Calculated properties

La2Ni3IrGe4 (lanthanum nickel iridium germanide) (Cmm2) / GGA-PBEsol / density of states within about 0.4 eV of the Fermi level: 0.678 states/eV per atom
ordered Mg0.875Zn0.125 (P-6m2) / MS2 (remark: doubtful) / density of states within about 0.4 eV of the Fermi level: 0.318 states/eV per atom
LaScTiIr2 intermetallic (I-4m2) / AM05 / density of states within about 0.4 eV of the Fermi level: 0.911 states/eV per atom
TiCr3Te8 (titanium chromium telluride) (R-3m) / r²SCAN+rVV10 / density of states within about 0.4 eV of the Fermi level: 0.401 states/eV per atom / largest spin moment on one atom: 3.090 μB
calcium digermanide (P-3m1), neutral Ge monovacancy (site 2 of 4), simulation box of 36 atoms / GGA-PBEsol / density of states within about 0.4 eV of the Fermi level: 0.246 states/eV per atom
Hf2Ta5C7 (hafnium tantalum carbide) (R-3m), B at the C position (site 4 of 4), x_B = 14.3% / HISS / density of states within about 0.4 eV of the Fermi level: 0.202 states/eV per atom
Y3Tl (R-3m), In substituting for Tl, under +0.75% of biaxial strain in the (111) plane, 1 in 9 / HSE06 hybrid DFT / density of states within about 0.4 eV of the Fermi level: 1.149 states/eV per atom
Sc5Sn3 intermetallic (P6_3/mcm), neutral Sc monovacancy (15-fold site), simulation box of 32 atoms / r2SCAN meta-GGA / density of states within about 0.4 eV of the Fermi level: 0.743 states/eV per atom
Sn3Ge2Si7 (Cm) / vdW-DF3-opt1 / density of states within about 0.4 eV of the Fermi level: 0.114 states/eV per atom
HfTi5In6 intermetallic (Immm), neutral In monovacancy (next to 2 Hf, 4 In and 6 Ti), simulation box of 36 atoms / HSE06 hybrid DFT / density of states within about 0.4 eV of the Fermi level: 0.560 states/eV per atom
AgCuAl3 intermetallic (I4mm), neutral antisite Cu on the Ag sublattice, simulation box of 45 atoms / r2SCAN meta-GGA (remark: doubtful) / density of states within about 0.4 eV of the Fermi level: 0.314 states/eV per atom
Zr3Ta3Ir2 intermetallic (R32) / GGA-PBEsol / density of states within about 0.4 eV of the Fermi level: 0.799 states/eV per atom / energy of mixing from Zr3Ir and Ta3Ir in the Pm-3n structure: 51.15 meV/atom